Computed values

formula; case; theory; remark; difference in zero-point vibrational energy between the product and the separated reactants [eV]
bare bixbyite Sc2O3(111); ligand transfer O* + SF4 → O-SF3* + F*, which hands F to a top Sc atom (originally bonded to 5 O), 1.67 nm² cell; r²SCAN+rVV10; the ligand ends on another atom; 0.02